First-principles data

With HSE06 ΔSCF on r2SCAN+rVV10 geometries, we obtain for a surface In atom (bonded to 4 O; 1.2 Å below the adsorbate-free surface's top heavy atom) beside the adsorbed product of the step O-H* + O-ZnEt* → (O)2Zn* + C2H6 (earlier: ZnEt2 binds at O-H and loses Et as C2H6) on amorphous InGaZnO4 with 6.9 OH per nm² (coverage 0.86 per nm²) (remark: its lab check passed, but had no case like this; one small patch, and a learned potential made the glass; the surface is metastable, as it has a lower form; the product may have lower forms) an In 3d5/2 binding energy shift relative to the substrate peak of 0.73 eV.
With PBEsol ΔSCF on r2SCAN+rVV10 geometries, we obtain for a surface In atom (bonded to 5 O, and to Cl of the adsorbate; 0.8 Å below the adsorbate-free surface's top heavy atom; one of 2 alike) beside reacted SiH2Cl2 (split into ClH2Si (on O) and Cl (on In)) on In₂O₃(111) (bixbyite, clean surface) (adsorbed at an areal density of 0.56/nm²) (remark: its lab check passed, but had no case like this; other products may be lower) an In 3d5/2 binding energy shift relative to the substrate peak of -0.02 eV.
With r2SCAN ΔSCF on r2SCAN+rVV10 geometries, we obtain for an In atom (bonded to 2 O of the surface) of the adsorbed product of the step O-H* + InCp → O-In* + CpH on hydroxylated wurtzite ZnO(0001), with 5.6 bridging OH per nm² (coverage 0.92 per nm²) (remark: not checked against measurements; the slab has an unscreened polarization field; the product may have lower forms) a core-level In 3d5/2 binding-energy shift (relative to In bonded to 5 C in gaseous InCp) of -2.91 eV, an initial-state part of the In 3d5/2 shift (relative to In bonded to 5 C in gaseous InCp) of -1.59 eV and a final-state (screening) part of the In 3d5/2 shift (relative to In bonded to 5 C in gaseous InCp) of -1.32 eV.
With r2SCAN ΔSCF on r2SCAN+rVV10 geometries, we obtain for a surface In atom (bonded to 2 As, and to 2 O of the adsorbate; 0.7 Å below the adsorbate-free surface's top heavy atom) beside intact adsorbed RuO4 on bare (110) face of In₀.₅Ga₀.₅As (adsorbed at an areal density of 0.69/nm²) (remark: its lab check passed, but had no case like this; the alloy is an ordered stand-in; a bond of the surface opens) an In 3d5/2 binding energy shift relative to the substrate peak of 0.45 eV, an initial-state In 3d5/2 chemical shift referenced to the substrate signal of 0.09 eV and a core-hole screening contribution to the In 3d5/2 BE shift relative to the substrate signal of 0.36 eV.
Calculations on a surface In atom (bonded to 3 P, and to S of the adsorbate; 0.5 Å below the adsorbate-free surface's top heavy atom) beside intact adsorbed H2S on bare (110) face of InP (adsorbed at an areal density of 0.68/nm²) with PBEsol ΔSCF on r2SCAN+rVV10 geometries (remark: its lab check passed, but had no case like this) yield an In 3d5/2 binding energy shift relative to the substrate peak of 0.08 eV.
With HSE06 ΔSCF on r2SCAN+rVV10 geometries, we obtain for an In atom (bonded to 3 C, and to O of the surface) of intact adsorbed InMe3 on hydroxylated anatase TiO₂(001) at a terminal OH coverage of 4.7 nm⁻² (adsorbed at an areal density of 0.78/nm²) (remark: not checked against measurements; the real surface's full reconstruction is left out) an In 3d5/2 chemical shift with respect to In bonded to 3 C in trimethylindium (TMI) vapor of -1.39 eV.